Calculated properties

* C<sub>4</sub>H<sub>8</sub>CaO<sub>10</sub>P<sub>2</sub> (space group P2/c, no. 13): r2SCAN+rVV10 shifted to the HSE06 gap refractive index (589 nm, 34° from c) 1.55, refractive index n at 50° from [100] (λ = 589 nm) 1.63, refractive index along the b axis at 589 nm 1.65